Computed values

bare Rh(111) versus amorphous SiO2 with 4.1 OH per nm², initial uptake of MoOCl4 with no inhibitor, precursor at 10 Pa; transition-state theory on optB88-vdW//r²SCAN+rVV10 (no better than guessing on published processes) (remark: r2SCAN+rVV10 missed its lab check on sticking probabilities; first steps on ideal surfaces, not a film's selectivity; one patch of a glass that a learned potential made; the slab has a lower form; this approach missed its lab check on selectivity; uptake on Rh(111) may be too high); log10 of the uptake rate on Rh(111) over that on SiO2 (250 °C) 1.1; log10 of the uptake rate on Rh(111) over that on SiO2 (400 °C) 1.9; log10 of the uptake rate on Rh(111) over that on SiO2 (550 °C) 2.4